At the r²SCAN+rVV10 level, Al3Tl2Cs2F13 [P2/m, #10] shows a D_calc of 5.04 g/cc, an energy relative to competing phases of 33 meV per atom and a cohesion energy of 4.82 eV atom⁻¹. According to r2SCAN, U2RuN2 [I4/mmm] has a D_calc of 13.68 g/cc, a cohesion energy of 6.58 eV atom⁻¹ and a density of states at the Fermi level of 0.559 per eV per atom. At the r2SCAN level, Mn2Ir2Al [P4/mmm] shows a D_calc of 12.41 g/cc, an energy relative to competing phases of 63 meV per atom, a cohesion energy of 5.46 eV atom⁻¹ and a density of states at the Fermi level of 0.39 per eV per atom. At the r²SCAN+rVV10 level, CuF4 [Fdd2, #43] shows a D_calc of 4.28 g/cc and a cohesion energy of 2.74 eV atom⁻¹. At the PBE level, GaRhLi2 [F-43m, #216] shows a D_calc of 5.75 g/cc, an energy relative to competing phases of -102 meV per atom, a cohesion energy of 3.37 eV atom⁻¹ and a density of states at the Fermi level of 0.34 per eV per atom. According to r2SCAN, BaZnSi [P63/mmc] has a D_calc of 4.75 g/cc, an energy relative to competing phases of -30 meV per atom, a cohesion energy of 3.19 eV atom⁻¹ and a density of states at the Fermi level of 0.22 per eV per atom. According to PBE, Os5W3 [P63/mmc, #194] has a D_calc of 20.84 g/cc, an energy relative to competing phases of 79 meV per atom, a cohesion energy of 8.37 eV atom⁻¹ and a density of states at the Fermi level of 0.73 per eV per atom. At the r2SCAN level, ordered Zr3Sn0.5Si0.5 [Pm-3, #200] shows a D_calc of 6.78 g/cc, a cohesion energy of 5.62 eV atom⁻¹ and a density of states at the Fermi level of 1.06 per eV per atom. According to r²SCAN+rVV10, MnNaSe2 [Pm, #6] has a D_calc of 3.99 g/cc, an energy relative to competing phases of 190 meV per atom and a cohesion energy of 3.32 eV atom⁻¹. At the PBEsol level, Fe7Ca2Ge5 [I4/mmm, #139] shows a D_calc of 6.80 g/cc and a density of states at the Fermi level of 0.98 per eV per atom. According to r2SCAN, sodium nitrite [C2/c, #15] has a D_calc of 2.21 g/cc, an energy relative to competing phases of 30 meV per atom and a cohesion energy of 3.82 eV atom⁻¹. Experimentally, NaNO2 (Imm2) has a density of 2.17 g/cm³ (293 K, from specific gravity). At the r2SCAN level, SnLuCs [P4/nmm, #129] shows a D_calc of 5.63 g/cc, an energy relative to competing phases of 28 meV per atom and a cohesion energy of 3.24 eV atom⁻¹. According to r2SCAN, spinel V2FeO4 has a D_calc of 5.01 g/cc. In experiments on V2FeO4 (Fd-3m), the density is 4.89 g/cm³ (spinel, X-ray density). According to r2SCAN, CoLuGeSi [Cmcm, #63] has a D_calc of 8.64 g/cc, an energy relative to competing phases of 35 meV per atom, a cohesion energy of 5.06 eV atom⁻¹ and a density of states at the Fermi level of 0.40 per eV per atom. At the r²SCAN+U level, lithium cobalt(II) phosphate [Cc, #9] shows a D_calc of 3.18 g/cc. At the r2SCAN level, GdBaSb [I4/mmm, #139] shows a D_calc of 6.27 g/cc, an energy relative to competing phases of 18 meV per atom, a cohesion energy of 3.92 eV atom⁻¹ and a density of states at the Fermi level of 0.72 per eV per atom. At the r2SCAN level, AuHgSCl [P21/m, #11] shows a D_calc of 7.21 g/cc, an energy relative to competing phases of 45 meV per atom and a cohesion energy of 2.42 eV atom⁻¹. At the r2SCAN level, Cd2PtEuGe [I4mm, #107] shows a D_calc of 9.62 g/cc, a cohesion energy of 3.36 eV atom⁻¹ and a density of states at the Fermi level of 0.71 per eV per atom. According to r2SCAN, ZrFeCo4 [F-43m] has a D_calc of 8.32 g/cc, an energy relative to competing phases of 65 meV per atom, a cohesion energy of 5.03 eV atom⁻¹ and a density of states at the Fermi level of 0.62 per eV per atom. According to r2SCAN, Ta2BaKO6 [Fm-3m, #225] has a D_calc of 7.97 g/cc, a cohesion energy of 6.65 eV atom⁻¹ and a density of states at the Fermi level of 0.176 per eV per atom. At the r2SCAN level, CsK4Br5 [I4/mmm] shows a D_calc of 2.91 g/cc and a cohesion energy of 3.04 eV atom⁻¹. At the PBE level, potassium tetrachlorochromate(II) [Pbam, #55] shows a D_calc of 2.31 g/cc, an energy relative to competing phases of 73 meV per atom and a cohesion energy of 3.20 eV atom⁻¹. At the r²SCAN+rVV10 level, Pb2Tl2Ca [Cmmm, #65] shows a D_calc of 10.00 g/cc, an energy relative to competing phases of 20 meV per atom, a cohesion energy of 2.90 eV atom⁻¹ and a density of states at the Fermi level of 0.54 per eV per atom. At the r2SCAN level, KNiO2 [P4/nmm] shows a D_calc of 3.85 g/cc and a cohesion energy of 3.96 eV atom⁻¹. According to r2SCAN, VKCsF7 [Pmmn, #59] has a D_calc of 3.44 g/cc, an energy relative to competing phases of 31 meV per atom and a cohesion energy of 4.28 eV atom⁻¹. According to r2SCAN, Ir2RbSi2 [I4/mmm, #139] has a D_calc of 8.02 g/cc, an energy relative to competing phases of 77 meV per atom, a cohesion energy of 5.37 eV atom⁻¹ and a density of states at the Fermi level of 0.36 per eV per atom. At the r²SCAN+U level, Li2Mn3NbO8 [C2/m] shows a D_calc of 4.33 g/cc and an energy relative to competing phases of 61 meV per atom. At the r2SCAN level, MoB [P-6m2] shows a D_calc of 7.81 g/cc, a cohesion energy of 5.82 eV atom⁻¹ and a density of states at the Fermi level of 0.85 per eV per atom. In the lab, MoB (α, tetragonal, I41/amd) shows a density of 8.77 g/cm³. At the r²SCAN+U level, MgFeC2O6 [R-3, #148] shows a D_calc of 3.49 g/cc. Experimentally, MgFeC2O6 (pistomesite, R-3c) has a density of 3.5 g/cm³. According to r2SCAN, TiCoGe [P-62m] has a D_calc of 7.27 g/cc, an energy relative to competing phases of -16 meV per atom, a cohesion energy of 5.00 eV atom⁻¹ and a density of states at the Fermi level of 0.29 per eV per atom. At the r2SCAN level, trisodium orthovanadate [Pmn21, #31] shows a D_calc of 2.60 g/cc and a cohesion energy of 4.75 eV atom⁻¹. Experimentally, Na3VO4 (cubic) has a density of 2.722 g/cm³. According to r²SCAN+rVV10, dipotassium hexaiodorhenate [Fm-3m, #225] has a D_calc of 4.86 g/cc, an energy relative to competing phases of 23 meV per atom and a cohesion energy of 2.84 eV atom⁻¹.